First-principles data

MgMnP2S6 [C2] by r2SCAN+rVV10 → modulus of rigidity (G) 20 GPa, Young's modulus 49 GPa
cerium platinum antimonide (CePt5Sb) [R-3m] by r2SCAN → crystal density 15.84 g/cm3, E_compound − E_competing phases 27 meV atom⁻¹, cohesive energy 5.73 eV/atom, total DOS at the Fermi energy 0.54 per eV per atom
Fe-Ru-Al compound Fe2RuAl6 [C222] by r2SCAN → E_f -0.36 eV/atom
BeIn2At4 [P21], gap: HSE06, wavelength: 589, thickness: 500 by PBE with spin-orbit coupling, by independent particles and with the shift to HSE06's gap → high-frequency dielectric constant in the independent-particle approximation with spin-orbit coupling 8.03
Zr-Nb-Sn compound ZrNb5Sn2 [P-4m2] by PBE → compression modulus 150 GPa
rubidium oxide (RbO2) [I4/mmm] by r2SCAN → crystal density 3.37 g/cm3, total DOS at the Fermi energy 0.94 per eV per atom; vs observed: RbO2 (tetragonal, I4/mmm): density = 3 g/cm³ (298 K)
TaFeB [P-62m] by PBEsol+DMFT at 600 K with a fixed double counting, paramagnetic → energy gap from paramagnetic DMFT 0.0 eV, DMFT quasiparticle mass enhancement m*/m_b 1.6, linear specific-heat coefficient γ (DMFT, per f.u.) 6.5 mJ/(mol K²), largest equal-time local moment along one axis in DMFT 1.77 Bohr magnetons, max. long-lived local moment m_z (DMFT, PM phase) 0.5 Bohr magnetons
MnCrO4 [Pca21] by r2SCAN+U → crystal density 4.84 g/cm3